Calculated properties

[rev-vdW-DF2] amorphous SiO2 with 4.1 OH per nm², band of the symmetric C-H stretch of CH3 bonded to N (4 modes per cell) at the reacting site before the step O-H* + O-Hf(C5H5)(NMe2)2* → (O)2Hf(C5H5)(NMe2)* + HNMe2 (earlier: HfCp(NMe2)3 binds at O-H and loses NMe2 as HNMe2), 1.5 nm² cell (remark: one small patch, and a learned potential made the glass): mean length of the stretching bonds = 1.109 Å
[DD-r²SCAN] zinc-blende gallium(III) phosphide [F-43m], O_P, in its lowest form at each charge (remark: not checked against measurements): relaxation volume (charge 0) = -12.4 Å³, slope of the formation energy with tensile biaxial strain in the (001) plane (charge 0) = 80 meV/%, slope of the formation energy with tensile strain under uniaxial stress along [110] (charge 0, minimum over orientations) = 0 meV/%, slope of the formation energy with tensile strain under uniaxial stress along [110] (charge 0, maximum over orientations) = 79 meV/%
[B3LYP-D4/C-PCM with no outer waters] aqueous [In(OH)3(H2O)3], octahedral, singlet: highest harmonic wavenumber = 3831 cm-1
[r²SCAN on r²SCAN+rVV10 geometries] Ir(111), with a quarter layer of O in fcc hollows (2×2), C atom (bonded to 3 H and C) of intact adsorbed (1,3-cyclohexadiene)(methylcyclopentadienyl)iridium, coverage 0.98 per nm²: Bader charge of C (ground state) = 0.02 e
[RPBE] one F atom adsorbed on bare β-Mo2N-type tetragonal W2N(001) (remark: the same calculation in r2SCAN+rVV10 missed its lab check on barriers; the surface is metastable, as it has a lower form): hopping diffusion barrier in the easiest direction = 0.700 eV
[LDA] polar orthorhombic (Pca21) ZrO2 with Gd on 6.25% of the cation sites and compensating vacancies on 1.56% of the O sites, (111) film at -1% biaxial strain, one quasi-random Zr30Gd2O63 cell, uniform polarization reversal with oxygen crossing the cation planes, through Pbcm (remark: the same calculation in r2SCAN+rVV10 missed its lab check; real films switch at far lower fields): intrinsic coercive field from the path's steepest slope (forward) = 15.6 MV/cm, intrinsic coercive field from the path's steepest slope (backward) = 14.3 MV/cm
[RPBE//rev-vdW-DF2] CH3CH(CH3)NCHCHNC(CH2)CH3 on the Ni/Si-terminated (111) surface of NiSi (remark: the same calculation in rev-vdW-DF2 missed its lab check): adsorption energy (negative if bound) = -2.12 eV, formation energy (against CH4(g), NH3(g) and H2(g)) = 8.72 eV
[r2SCAN] Ru [P63/mmc], Br trapped at a vacancy, Br next to 12 Ru: Bader charge of Br = -0.27 e, Bader volume of Br = 15.1 Å³
[HSE06] diamond cubic Si [Fd-3m], interstitial C next to interstitial N, charge 0, spin 1/2, about Cs symmetry, nucleus: Si with 4 Si at 2.33 to 2.36 Å, 5.14 Å from the atom with the most spin, mean of 2 alike (remark: the isotropic part lacks core polarization): principal ²⁹Si hyperfine value (smallest in size) = -12.5 MHz, principal ²⁹Si hyperfine value (middle in size) = -12.9 MHz, principal ²⁹Si hyperfine value (largest in size) = -18.2 MHz
[PBEsol] Er-doped tetragonal (P42/nmc) HfO2 with Er on 6.25% of cation sites and compensating vacancies on 1.56% of O sites, clamped to the polar phase's (111) plane at +2% biaxial strain, in its own lowest orientation, one quasi-random Hf30Er2O63 cell (remark: not checked against measurements; the tetragonal cell is distorted, and is tetragonal only on average): mean optical permittivity = 5.05
[r²SCAN with semicore states] amorphous Ga2O3, O atom (bonded to 3 Ga at 1.87 to 2.02 Å), defect-free, quenched sample 1 (remark: such values missed their lab check; a learned potential made the glass): quadrupole coupling C_Q of ¹⁷O = 4.35 MHz
[ωB97M-V//ωB97X-D3(BJ)] unimolecular gas-phase decomposition of the rearranged MoHF5 monocation to MoF5⁺ + H (remark: not checked against measurements): dissociation energy at 0 K = 3.41 eV